Calculated properties

MgTi2O4 [Fd-3m], -3.6% biaxial strain in the (111) plane; DFT-r2SCAN; volume per atom 10.4 Å3/atom